Computed values

Crystal  Symmetry  Case  Method  Remark  Defect formation energy with EF halfway between the VBM and CBM [eV]
mullite-type Al₄Bi₂O₉  -  point defect Fe_Al, at (0, 0, 0.26), Wyckoff 4e, for the growth condition that minimizes the defect's E_f  r2SCAN with HSE06 band edges  -  0.35
Ba2VN3  Cmce  O on N's site, site 8f at 0 0.1 0.37, in the growth that favours it most  r2SCAN with HSE06 band edges  further charges may be stable  -0.65
NaW₂O₉As  P2₁2₁2₁, orthorhombic  point defect Nb_W, Wyckoff site 4a, (x, y, z) = (0.11, 0.11, 0.65), atomic chemical potentials minimizing the defect formation energy  r2SCAN with HSE06 band edges  -  1.19
HgNO₄H  P2₁/c, monoclinic  point defect V_H, μi fixed by the host's decomposition phases  r2SCAN+rVV10 with HSE06 band edges  -  1.02